Calculated properties

We ran BLYP on rutile O2V (No. 136) and found that its density of states within about 0.2 eV of the Fermi level is 0.526 states/eV per atom, its spin polarisation near the Fermi level is 95.47 % and its largest spin moment on one atom is 0.841 μB.